DFT results

SG4 run on Au4Si (I-42m, no. 121) finished: calculated band gap = 0.00 eV
DFT (PBEsol) run on InGa2PBi2 (P3m1) finished: calculated band gap = 0.00 eV
SCAN+rVV10 run on Tl2CdZnF6 (P4/mmm), at 8 GPa finished: calculated band gap = 3.79 eV
hybrid DFT (HSE06) run on KNaLi2Te2 (P4mm) finished: calculated band gap = 2.81 eV
HISS run on CrSnO2 (P63/mmc) finished: calculated band gap = 0.00 eV
HSE12s run on 4H-silicon carbide (P63mc, no. 186), P = 15 GPa finished: calculated band gap = 3.19 eV; vs experiment: SiC (4H, P63mc) at ambient pressure: band gap 3.1 eV (298 K)
DD-r2SCANH run on Al2INaS3 (Cm, no. 8), biaxial ε∥ = -0.75%, (001) plane finished: calculated band gap = 4.56 eV
DD-r2SCANH run on zirconium germanate (I41/a, no. 88), biaxial ε∥ = +3%, (001) plane finished: calculated band gap = 6.12 eV